Simulation summary

- LaPdIrGe2 in I-4m2: BLYP heat of formation -0.69 eV per atom
- IrCu2Al3 in Cmmm: r²SCAN+rVV10 heat of formation -0.50 eV per atom
- Al4BiAsSb2 in R3m: r²SCAN+D3(BJ) heat of formation -0.20 eV per atom
- CaSnP2O8 in C2/m: r2SCAN meta-GGA heat of formation -2.55 eV per atom
- AlGa3N2P2 in P3m1: MACE-MPA-0 (machine-learned potential) heat of formation -0.29 eV per atom
- Ag4Li2InGa in P4/mmm: DFT-LDA (remark: doubtful: it includes the strain energy of another functional's geometry) heat of formation -0.24 eV per atom
- GeSi6C7 in I-4m2: r2SCAN meta-GGA heat of formation -0.25 eV per atom
- B3N2Sb in R32: r²SCAN+rVV10 heat of formation -0.41 eV per atom
- MgPd3Au2 in P-3m1: PET-OMat-S (machine-learned potential) heat of formation -0.39 eV per atom
- Mg2RuGa in P63/mmc: r2SCAN meta-GGA heat of formation -0.21 eV per atom
- AgMg2GaS4 in I-42m: DFT (PBEsol) heat of formation -0.98 eV per atom
- ScBiAs2O8 in Pnc2: GAM (remark: doubtful: it includes the strain energy of another functional's geometry) heat of formation -1.54 eV per atom